{"compound": "Mo5Nb2W", "space_group": "Imm2, #44", "method": "MACE-MPA-0 (machine-learned potential)", "K0 [GPa]": 290}
{"compound": "AgAs2Rb5", "space_group": "R-3m, #166", "method": "r2SCAN meta-GGA", "K0 [GPa]": 18}
{"compound": "Ba2AuP", "space_group": "R3m", "method": "HSE06 hybrid DFT", "K0 [GPa]": 24}
{"compound": "AsCdInTe", "space_group": "R3m, #160", "method": "SG4", "K0 [GPa]": 47}
{"compound": "C3Ge13", "space_group": "R3m, #160", "method": "PET-MAD-S 1.6 (machine-learned potential)", "K0 [GPa]": 87}
{"compound": "BaSe3Ti", "space_group": "Pm-3m, #221", "method": "DFT (PBEsol)", "K0 [GPa]": 67}
{"compound": "AlRhRuTi", "space_group": "F-43m, #216", "method": "PET-OMat-S (machine-learned potential)", "K0 [GPa]": 202}
{"compound": "HfPSc", "space_group": "P4/nmm, #129", "method": "PET-OMAD-S (machine-learned potential)", "K0 [GPa]": 115}
{"compound": "CuHf2IrTi2", "space_group": "P4/mmm, #123", "method": "PET-MAD-S 1.6 (machine-learned potential)", "K0 [GPa]": 141}
{"compound": "S3Sc2Se3Zr2", "space_group": "Pm, #6", "method": "r2SCAN meta-GGA", "K0 [GPa]": 48}
{"compound": "Cd4SSe2Te", "space_group": "I-42m", "method": "DFT (PBEsol)", "K0 [GPa]": 51}
{"compound": "LuTiZr6", "space_group": "P-6m2, #187", "method": "MACE-MPA-0 (machine-learned potential)", "K0 [GPa]": 86}
{"compound": "S4SeTi", "space_group": "P2/m, #10", "system": "at the lattice parameters of ZrSeS4", "method": "r2SCAN+D3(BJ)", "K0 [GPa]": 23}
{"compound": "Cd2N3Ta", "space_group": "C2/m, #12", "method": "SevenNet-0 (machine-learned potential)", "K0 [GPa]": 112}
{"compound": "RbNa2Bi", "space_group": "Pmmn", "method": "r2SCAN meta-GGA", "K0 [GPa]": 11}
{"compound": "BaIn2O4", "space_group": "P2_1/m, #11", "method": "SevenNet-0 (machine-learned potential)", "K0 [GPa]": 97}